[DFT (r2SCAN)] ordered Hf0.5Zr0.5O2 (Pc), C_O–V_O pair, polar orthorhombic phase, Hf and Zr in alternate (001) planes, charge 0, on the O site with 2 Zr at 2.03 to 2.16 Å and 1 Hf at 2.13 Å and the O site with 2 Zr at 2.04 to 2.16 Å and 1 Hf at 2.13 Å (remark: such values missed their lab check, which had only other elements): Zr 3d initial-state CLS (binding-energy scale, perfect-crystal reference) of one atom at a distance of 1.9 Å from the defect centre = -0.55 eV, Hf 4f initial-state CLS (binding-energy scale, perfect-crystal reference) of one atom at a distance of 2.0 Å from the defect centre = -0.06 eV, Zr 3d initial-state CLS (binding-energy scale, perfect-crystal reference) of one atom at a distance of 2.8 Å from the defect centre = -0.31 eV, Hf 4f initial-state CLS (binding-energy scale, perfect-crystal reference) of one atom at a distance of 3.0 Å from the defect centre = -0.15 eV, Zr 3d initial-state CLS (binding-energy scale, perfect-crystal reference) of one atom at a distance of 3.3 Å from the defect centre = -0.10 eV, Zr 3d initial-state CLS (binding-energy scale, perfect-crystal reference) of one atom at a distance of 4.6 Å from the defect centre = -0.18 eV
[DFT (r2SCAN)] monoclinic zirconia, point defect Sn_Zr, charge 0 (remark: such values missed their lab check, which had only other elements): Zr 3d initial-state CLS (binding-energy scale, perfect-crystal reference) of one atom at a distance of 3.3 Å from the defect centre = -0.05 eV, initial-state E_B(defective) − E_B(pristine) for Zr 3d, averaged over 2 atoms 3.4 Å from the defect center = 0.00 eV, zirconium 3d initial-state core-level shift (CLS) in binding energy with respect to the pristine crystal, for the one atom with the lower value among 2 inequivalent types 3.5 Å from the center of the defect = -0.10 eV, zirconium 3d initial-state chemical shift in binding energy, referenced to the perfect lattice and averaged over the 2 atoms in the higher-valued of 2 distinct sets lying 3.5 Å from the centre of the defect = -0.01 eV, Zr 3d initial-state CLS (binding-energy scale, perfect-crystal reference) of one atom at a distance of 3.6 Å from the defect centre = -0.08 eV